{"formula": "low-density a-InGaZnO₄ model with ρ = 5.53 g·cm⁻³", "case": "O atom (bonded to 1 In, 1 Ga and 1 Zn; to 2 In, 1 Ga and 1 Zn without the defect; 2.19 Å from the defect) at an O vacancy holding one H (charge +1; as H on metal; the missing O was bonded to 2 In and 1 Ga; nearest metals In at 2.1 Å, In at 2.2 Å, Ga at 2.9 Å, Zn at 3.8 Å and Zn at 4.1 Å)", "xc": "r²SCAN", "remark": "not checked against measurements; a learned potential made the glass; without the cell's charged background, about 0.2 eV higher per unit of positive charge; with the core hole its sign may differ", "initial-state O 1s binding-energy shift (relative to its element's mean in the defect-free film) [eV]": -0.06, "initial-state O 1s binding-energy shift (relative to the same atom without the defect) [eV]": -0.03}
{"formula": "PH₃⁺ + SiH₂ + 2e⁻ fragmentation channel of gas-phase SiH₂(PH₃) under electron impact", "xc": "B2GP-PLYP-D3(BJ)//ωB97X-D3(BJ)", "remark": "not checked against measurements", "thermochemical threshold energy at 0 K [eV]": 10.71}
{"formula": "amorphous Si₃N₄ substrate covered with NH₂ at 4.3 per nm² and NH at 4.3 per nm²", "case": "etch step (*N)2SiF2 + HF(g) + H2O(g) → (*N)SiF3 + *NH + H2O(g) (HF breaking the Si-N back bond, with H2O as the proton's relay; once the site has reacted with 1 HF), 1.16 nm² slab cell, reaction at the Si with starting bonds of 1.59 and 1.61 Å to F and 1.73 and 1.75 Å to N, of which the 1.73 Å one is cleaved", "xc": "HSE06-D3(BJ)//r²SCAN+rVV10 with a ωB97M-V cluster correction", "remark": "not checked against measurements; a better way to the gas may need less; its edge-sharing tetrahedra may be unusually reactive; one patch of a glass that a learned potential made; one site of one small amorphous model; the surface is metastable, as it has a lower form", "desorption energy of the gaseous product [eV]": 0.53}
{"formula": "osmium", "sg": "P6₃/mmc, hexagonal", "case": "substitutional ruthenium dopant (Ru_{Os})", "xc": "optB86b-vdW on r²SCAN geometries", "remark": "not checked against measurements", "solution energy (against bulk Ru) [eV]": -0.03}
{"formula": "Cl₂-adsorbed hydroxylated bixbyite Y₂O₃ (111) surface, 3.1 bridging OH groups/nm²", "case": "coverage 0.52 × 10¹⁴ cm⁻², molecular state", "xc": "ωB97M-V//r²SCAN+rVV10", "remark": "not checked against measurements; partly dissociated, with a bond stretched by over 18%", "adsorption energy (negative if bound) [eV]": -0.86}
{"formula": "ZrOsSi", "sg": "Pnma", "case": "r2SCAN structure, axes b < a < c", "xc": "r²SCAN", "remark": "it has a gap, or nearly one, in some functional, so may be no metal", "mean Fermi velocity [×10⁵ m/s]": 2.48}
{"formula": "Hf–O bond cleavage in Hf(OH)₃-OHf(OH)₃ (a cluster model of HfO₂) by OH⁻ in aqueous solution", "case": "no further explicit waters, etchant at 1 mol/L, hydrolysis", "xc": "ωB97M-V/C-PCM//B3LYP-D4", "remark": "this method missed its lab check; the change with temperature is unreliable; the metal has fewer neighbors than in many solids, so may react far more easily than its film; the metal may hold too few waters; with so few waters the separated reactants lie too high, so the etchant seems too reactive; ωB97M-V's barriers on metals are below measured ones; forms with a further bridge, which can be much lower, were left out", "log10 of the Eyring rate per bond in s⁻¹ (80 °C, 1 mol/L of etchant)": -5.4}
{"formula": "S segregated at the Σ3 (112)[11̄0] symmetric tilt grain boundary in fcc Cu", "case": "replacing the least crowded copper atom, one solute atom for every 0.63 nm²", "xc": "r²SCAN", "remark": "this method missed its lab check", "segregation energy from a substitutional site in bulk Cu (negative if bound) [eV]": -0.24}
{"formula": "gas-phase ion-pair formation e⁻ + SiMe3(NHtBu) → SiMe2(NHtBu)⁺ + CH3⁻ + e⁻", "xc": "ωB97M-V//ωB97X-D3(BJ)", "remark": "not checked against measurements", "thermochemical threshold energy at 0 K [eV]": 9.20}
{"formula": "gaseous IrBr(CO)3⁻", "case": "doublet, anion of: bromotricarbonyliridium", "xc": "ωB97X-D3(BJ)", "lowest Hirshfeld spin population on one carbonyl ligand": 0.16, "highest Hirshfeld spin population on one carbonyl ligand": 0.25}
{"formula": "dissociation of gaseous Fe(OH)₂⁻ into Fe(OH)⁻ and OH", "xc": "ωB97M-V//ωB97X-D3(BJ)", "remark": "not checked against measurements", "dissociation energy at 0 K [eV]": 4.43}
{"formula": "Ta at the Σ7 [1̄11] symmetric tilt boundary with a (321) boundary plane in bcc Mo", "case": "replacing the least crowded molybdenum atom, one solute atom for every 0.93 nm²", "xc": "r²SCAN", "remark": "this method missed its lab check", "segregation energy from a substitutional site in bulk Mo (negative if bound) [eV]": -0.16}
{"formula": "non-polar orthorhombic (Pbcn) HfO2 with Y on 12.5% of the cation sites and F on 6.25% of the anion sites", "case": "stress-free, one quasi-random Hf28Y4O60F4 cell", "xc": "GGA-PBEsol", "remark": "not checked against measurements", "energy relative to the polar Pca21 phase [meV per formula unit]": 66.1}
{"formula": "Si-O bond breaking by H2O, with assistance from H₃PO₄, in the water-solvated Si(OSiH₃)(OH)F-OSiH₃ cluster model of SiO₂", "case": "plus 3 explicit H2O, etchant conc. 1 M, proceeding associatively", "xc": "LC-ωPBE-D3(BJ)/SMD//B3LYP-D4", "remark": "this method missed its lab check; the change with temperature is unreliable", "log10 of the Eyring rate per bond in s⁻¹ (80 °C, 1 mol/L of etchant)": 1.3, "log10 of the Eyring rate per bond in s⁻¹ (160 °C, 1 mol/L of etchant)": 1.3}
{"formula": "hafnium zirconate", "sg": "Pc, monoclinic", "case": "nitrogen–carbon complex (N_{O}–C_{O}), polar orthorhombic phase, Hf and Zr in alternate (001) planes, charge +3, on the O site with 2 Hf at 2.04 to 2.13 Å and 1 Zr at 2.17 Å and the O site with 2 Hf at 2.13 to 2.25 Å and 2 Zr at 2.13 to 2.26 Å, atom: Hf with 5 O at 2.05 to 2.14 Å, 1 N at 2.22 Å and 1 C at 2.32 Å, 2.2 Å from the defect", "xc": "r²SCAN ΔSCF", "remark": "such values missed their lab check, which had only other elements; the frozen core may make Hf's shifts 10 to 20% too large", "core-level Hf 4f binding-energy shift (relative to the perfect crystal) [eV]": 0.08, "initial-state part of the Hf 4f shift (relative to the perfect crystal) [eV]": 0.17, "final-state (screening) part of the Hf 4f shift (relative to the perfect crystal) [eV]": -0.09}
{"formula": "hydrogenated amorphous silicon carbide (SiC:H) with 42% H (modelled as Si40C44H60)", "case": "reaction Si-Si + NH3 → Si-NH2 + H-Si of one molecule with one Si-Si bond, at one 2.47 Å bond picked for a low transition state, with the attacked Si bonded to 3 C and 1 Si, and the leaving Si to 3 C and 1 Si at angles of 101°, 110° and 119° to the bond", "xc": "rev-vdW-DF2 on r²SCAN+rVV10 geometries", "remark": "not checked against measurements; the glass is a bond-switching model", "energy of the molecule beside the bond before it reacts (relative to the free gas and the empty glass) [eV]": 0.84}
{"formula": "C at the coincidence interface of Rh(111) with TiN(001)", "case": "one solute atom per 1.00 nm², matched at 16:11 surface cells, rotated by 4.3°, TiN strained by 2.4% and -0.8%", "xc": "RPBE", "remark": "not checked against measurements; an idealized interface, with no sites tried inside the TiN", "segregation energy from an interstitial site in bulk Rh (negative if bound) (most stable site) [eV]": -0.54}
{"formula": "monoclinic (P21/c) ZrO2 with Si on 12.5% of the cation sites, with the dopants filling adjacent cation planes in turn, normal to the polar phase's c axis", "case": "stress-free, Zr28Si4O64 cell", "xc": "r²SCAN+rVV10", "remark": "not checked against measurements; the monoclinic phase is strongly distorted", "Hill bulk modulus [GPa]": 181, "Hill shear modulus [GPa]": 80}
{"formula": "monoclinic hafnium(IV) oxide", "case": "nitrogen–fluorine complex (N_{O}–F_{O}), charge -1, spin 1/2, on the O site with 4 Hf at a mean 2.20 Å and the O site with 3 Hf at a mean 2.08 Å, about C1 symmetry, nucleus: Hf with 6 O at 2.07 to 2.28 Å and 1 F at 2.17 Å, with the most spin", "xc": "r²SCAN on HSE06 geometries", "remark": "hardly checked against measurements for such a metal; the orbital term is left out, and may be large; the isotropic part lacks core polarization", "isotropic ¹⁷⁷Hf hyperfine coupling a [MHz]": -14.5, "axial ¹⁷⁷Hf hyperfine coupling b (A∥ = a + 2b) [MHz]": 5.74}
{"formula": "amorphous SiO₂ with 4.1 OH/nm²", "case": "reaction [C2H5O]* + MoOCl4 → Cl* + [C2H5O]MoOCl3 at a full inhibitor layer of ethanol (bound by EtOH + OH* → C2H5O* + H2O; 3.4 per nm²), lateral cell area 1.45 nm², under 10 Pa of gas", "xc": "transition-state theory on rev-vdW-DF2//r²SCAN+rVV10", "remark": "not checked against measurements; an unconfirmed saddle; one patch of a glass that a learned potential made; the slab has a lower form; with estimated vibrations", "log10 of the net rate per site in s⁻¹, ignoring competing reactions (250 °C)": -6.1, "log10 of the net rate per site in s⁻¹, ignoring competing reactions (400 °C)": -5.0, "log10 of the net rate per site in s⁻¹, ignoring competing reactions (550 °C)": -4.2}
{"formula": "the gas-phase reaction Mo(NtBu)2(NMe2)2 + H2O → Mo(NtBu)2(NMe2)(OH) + HNMe2", "xc": "transition-state theory on ωB97M(2)//PBE0-D3(BJ)", "remark": "not checked against measurements; the barrier from the reactants' complex may be much higher", "log10 of the rate per molecule in s⁻¹ under 100 Pa of the co-reactant (200 °C)": 0.3, "log10 of the rate per molecule in s⁻¹ under 100 Pa of the co-reactant (300 °C)": 0.6, "log10 of the rate per molecule in s⁻¹ under 100 Pa of the co-reactant (400 °C)": 0.8}
{"formula": "gaseous BH2(SMe)", "case": "name: (methanethiolato)borane", "xc": "PBE0-D3(BJ)//ωB97X-D3(BJ)", "remark": "not checked against measurements", "vertical ionization energy [eV]": 10.07, "adiabatic ionization energy [eV]": 9.59}
{"formula": "CO* dissociation to C* and O* on the Al/Ni termination of NiAl(110)", "xc": "harmonic transition-state theory on r²SCAN+rVV10//rev-vdW-DF2", "remark": "the same calculation in rev-vdW-DF2 missed its lab check on barriers", "log10 of the forward rate constant in s⁻¹ (200 °C)": -4.5, "log10 of the forward rate constant in s⁻¹ (300 °C)": -1.7, "log10 of the forward rate constant in s⁻¹ (400 °C)": 0.3, "log10 of the backward rate constant in s⁻¹ (300 °C, per site at unit coverages)": -3.7, "log10 of the reaction probability per collision from the gas (300 °C)": -5.0}
{"formula": "2H-aluminium nitride", "case": "vacancy–boron complex (Va_{Al}–B_{Al}), charge 0, spin 3/2, about C1 symmetry, nucleus: N with 3 Al at 1.86 to 1.88 Å, 3.51 Å from the atom with the most spin", "xc": "HSE", "net p spin on the atom (in its PAW sphere) [electrons]": 0.458}
{"formula": "beryllium", "sg": "P6₃/mmc, hexagonal", "case": "(101̄0) facet, relaxed 1×1 slab, 15.7 Å thick, cleaved across a 1.31 Å interlayer gap", "xc": "r²SCAN", "work function [eV]": 4.52, "experiment": "Be (hcp, P63/mmc): work function = 4.98 eV"}
{"formula": "Mo ad-cluster of 4 atoms on Ag(111)", "case": "lowest-energy non-flat-lying structure", "xc": "r²SCAN+rVV10", "shortest Mo-Mo distance within the cluster [Å]": 2.09, "shortest distance to a surface Ag atom [Å]": 2.79, "net Bader charge on the cluster [e]": 0.85, "net Hirshfeld spin moment on the cluster [μB]": 0.0, "adhesion energy against the free cluster frozen in this shape (positive if bound) [eV]": 5.55}
{"formula": "NH₃ binding to [Fe(NH₃)₄(H₂O)₂]²⁺ in water (giving [Fe(NH₃)₅(H₂O)]²⁺ + H₂O)", "xc": "ωB97M-V/SMD//B3LYP-D4 with no outer waters", "remark": "this method missed its lab check; the method's mean absolute error on like measurements is 8.1 log units; a species may have a lower form", "log10 of the binding constant at 25 °C": 1.9, "standard Gibbs energy of reaction at 25 °C [kJ/mol]": -11.1}
{"formula": "7-cation-layer free-standing (0001) slab of hexagonal wurtzite GaN (P63mc)", "case": "bare surfaces", "xc": "r²SCAN+rVV10", "remark": "not checked against measurements", "mean cation Bader charge in cation layer 1 (counted from the polarization's positive face) [e]": 1.26, "mean cation Bader charge in cation layer 2 (counted from the polarization's positive face) [e]": 1.61, "mean cation Bader charge in cation layer 3 (counted from the polarization's positive face) [e]": 1.62, "mean cation Bader charge in cation layer 4 (counted from the polarization's positive face) [e]": 1.63, "mean cation Bader charge in cation layer 5 (counted from the polarization's positive face) [e]": 1.63, "mean cation Bader charge in cation layer 6 (counted from the polarization's positive face) [e]": 1.64}
{"formula": "reaction W((CH3)3CN)2(CH3NCH2)(N(CH3)2)* → W((CH3)3CN)2(N(CH3)2)* + CH3NCH2* on Si-terminated tetragonal WSi2(112)", "xc": "RPBE//rev-vdW-DF2", "remark": "this method puts whole depositions too far uphill; the surface itself rearranges", "reaction energy (each species adsorbed separately) [eV]": -1.08}
{"formula": "amorphous SiO2 with one OH group to six Si (modelled as Si36O75H6)", "case": "reaction Si-OH + H2O → Si-OH + H2O of one molecule with one Si-OH bond, at one 1.61 Å bond picked for a low transition state, with the attacked Si bonded to 4 O, and the leaving O to 1 H and 1 Si at an angle of 120° to the bond, at the transition state", "xc": "r²SCAN+rVV10", "remark": "the glass is a bond-switching model", "imaginary wavenumber with the rest of the glass held still [cm-1]": 981, "distance from the attacked Si to the leaving O [Å]": 1.91, "distance from the attacked Si to the molecule's O [Å]": 1.75, "distance from the molecule's O to the transferred H [Å]": 1.14, "distance from the leaving O to the transferred H [Å]": 1.31}
{"formula": "the reaction C2H4* → CH2CH* + H* on Ir(111) precovered with 3.9 CH3C per nm²", "case": "1.03 nm² cell", "xc": "rev-vdW-DF2", "remark": "this method missed its lab check on clean surfaces' barriers", "activation barrier from the adsorbed reactant [eV]": 0.47, "reverse activation barrier from the separately adsorbed products [eV]": 0.61, "energy of the transition state less that on the clean surface, both relative to the gas [eV]": 0.44}
{"formula": "isolated Li⁰–Ga⁰ atom pair", "case": "ΔE = E_pair − ΣE_atom, lowest electronic state identified", "xc": "scalar-relativistic r²SCAN", "remark": "not checked against measurements", "interaction energy (0.3 Å apart) [eV]": 770.6, "interaction energy (0.35 Å apart) [eV]": 530.9, "interaction energy (0.4 Å apart) [eV]": 382.6, "interaction energy (0.45 Å apart) [eV]": 284.7, "interaction energy (0.5 Å apart) [eV]": 215.8, "interaction energy (0.6 Å apart) [eV]": 126.5}